Simulation summary

1. HgBr2 in Cmc21: r2SCAN+D3(BJ) highest zone-center phonon frequency of the computed cell 239.8 cm^-1
2. Y2AsN in P4/mmm: PET-OMat-S (machine-learned potential) highest zone-center phonon frequency of the computed cell 281.3 cm^-1
3. NaLiH4O2BrI in Pm: DFT (PBEsol) highest zone-center phonon frequency of the computed cell 3343 cm^-1
4. niobium oxide (Nb2O5) in Ama2: hybrid DFT (HSE06) highest zone-center phonon frequency of the computed cell 1042 cm^-1
5. SnPbSSe in Cm: DFT-LDA highest zone-center phonon frequency of the computed cell 207.7 cm^-1
6. AgBTeSe in I212121: SevenNet-l3i5 (machine-learned potential) highest zone-center phonon frequency of the computed cell 534.5 cm^-1
7. intermetallic Pt2Mg3In in Pn-3m: DFT (r2SCAN) highest zone-center phonon frequency of the computed cell 283.7 cm^-1
8. anti-PbCl2-type Rb2Te: DFT (PBEsol) highest zone-center phonon frequency of the computed cell 102.2 cm^-1
9. KNaIn2I3Br in Pm: hybrid DFT (HSE06) highest zone-center phonon frequency of the computed cell 128.4 cm^-1, energy of mixing ΔE_mix (reference states: KNaIn2I4 and KNaIn2Br4, both in space group P2/m) 5.694 meV per atom
10. ordered Al0.25In0.75Te in I422: PET-OMat-S (machine-learned potential) highest zone-center phonon frequency of the computed cell 177.4 cm^-1
11. rubidium actinium yttrium sulfide (Rb2AcYS4) in P2/m: DFT (PBEsol) highest zone-center phonon frequency of the computed cell 260.7 cm^-1
12. InGa3Al2P4As2 in Cm: GFN1-xTB (tight binding) highest zone-center phonon frequency of the computed cell 405.0 cm^-1